Computed values

r²SCAN+rVV10 run on monoclinic SrMo2N3 [C2/m] finished: density = 7.12 g/cm³, cohesive energy = 5.50 eV/atom, states at Fermi level = 0.343 per eV per atom
PBEsol run on In2O3: In2O3 with 1 N and 2 Sn added, and 2 In removed, in charge state +1, structure b78e42 finished: energy from the start = -0.09 eV